DFT results

Calculations on dissociative electron attachment to gas-phase CF$_{2}$Cl yielding Cl⁻ and CF$_{2}$ with ωB97M-V//ωB97X-D3(BJ) (remark: not checked against measurements) yield a reaction threshold energy from thermochemistry at 0 K of -1.57 eV.

With PBE0-D3(BJ)//ωB97X-D3(BJ), we obtain for the gas-phase dissociative ionization e⁻ + InMe(OSiMe3) → InMe⁺ + OSiMe3 + 2 e⁻ (remark: not checked against measurements) a reaction threshold energy from thermochemistry at 0 K of 9.89 eV.

Calculations on the gas-phase dissociative ionization e⁻ + Pt(CO)2(CNMe) → Pt(CO)(CNMe) + CO⁺ + 2 e⁻ (CNMe: methyl isocyanide) with PBE0-D3(BJ)//ωB97X-D3(BJ) (remark: not checked against measurements) yield a reaction threshold energy from thermochemistry at 0 K of 14.96 eV.

Calculations on the gas-phase electron-impact dissociative ionization e + ZnHCl → ZnH⁺ + Cl + 2e with ωB97M-V//ωB97X-D3(BJ) (remark: not checked against measurements) yield a reaction threshold energy from thermochemistry at 0 K of 12.47 eV.

Calculations on dissociative electron attachment to gas-phase CHFClBr yielding Br⁻ and CHFCl with B2GP-PLYP-D3(BJ)//ωB97X-D3(BJ) (remark: not checked against measurements) yield a reaction threshold energy from thermochemistry at 0 K of -0.58 eV.

Calculations on the gas-phase dissociative ionization e⁻ + SiCl3(NEt2) → SiCl2(NEt2)⁺ + Cl + 2 e⁻ with PBE0-D3(BJ)//ωB97X-D3(BJ) (remark: not checked against measurements) yield a reaction threshold energy from thermochemistry at 0 K of 11.21 eV.

Calculations on the gas-phase dissociative ionization e⁻ + SiH(NHtBu) → SiH + NHtBu⁺ (rearranged) + 2 e⁻ with B2GP-PLYP-D3(BJ)//ωB97X-D3(BJ) (remark: not checked against measurements) yield a reaction threshold energy from thermochemistry at 0 K of 9.24 eV.

With CCSD(T)//ωB97X-D3(BJ), we obtain for the gas-phase dissociative ionization e⁻ + Ga(allyl)Me → GaMe⁺ + allyl + 2 e⁻ (remark: not checked against measurements) a reaction threshold energy from thermochemistry at 0 K of 8.67 eV.

With r2SCAN-D4//ωB97X-D3(BJ), we obtain for the gas-phase DEA pathway of InCl$_{2}$(NH$_{2}$) with InCl$_{2}$⁻ as the ionic fragment and NH$_{2}$ as the neutral fragment (remark: not checked against measurements) a reaction threshold energy from thermochemistry at 0 K of -0.51 eV.

Calculations on the gas-phase dissociative electron attachment e⁻ + AsO2Cl → AsO2 + Cl⁻ with CCSD(T)//ωB97X-D3(BJ) (remark: not checked against measurements) yield a reaction threshold energy from thermochemistry at 0 K of -0.87 eV.

With ωB97M-V//ωB97X-D3(BJ), we obtain for the gas-phase dissociative ionization e⁻ + TaF4(OiPr) → TaF3(OiPr) + F⁺ + 2 e⁻ (remark: not checked against measurements) a reaction threshold energy from thermochemistry at 0 K of 23.48 eV.

With CCSD(T)//ωB97X-D3(BJ), we obtain for the gas-phase dissociative electron attachment e⁻ + LaCl2(OMe) → LaCl(OMe) + Cl⁻ (remark: not checked against measurements) a reaction threshold energy from thermochemistry at 0 K of 1.75 eV.

Calculations on the gas-phase ion-pair formation e⁻ + InCl3(PH3) → InCl2(PH3)⁺ + Cl⁻ + e⁻ with PBE0-D3(BJ)//ωB97X-D3(BJ) (remark: not checked against measurements) yield a reaction threshold energy from thermochemistry at 0 K of 7.32 eV.

With r2SCAN-D4//ωB97X-D3(BJ), we obtain for dissociative ionization of gaseous PFCl into PCl + F⁺ + 2 e⁻ by electron impact (remark: not checked against measurements) a reaction threshold energy from thermochemistry at 0 K of 22.36 eV.

With PBE0-D3(BJ)//ωB97X-D3(BJ), we obtain for the dissociative attachment of a free electron to CHClBrI (gas phase, products CHBrI⁻ and Cl) (remark: not checked against measurements) a reaction threshold energy from thermochemistry at 0 K of 1.42 eV.

With ωB97M-V//ωB97X-D3(BJ), we obtain for the gas-phase dissociative electron attachment e⁻ + WO2(OH)(OtBu) → WO(OH)(OtBu) + O⁻ (remark: not checked against measurements) a reaction threshold energy from thermochemistry at 0 K of 5.33 eV.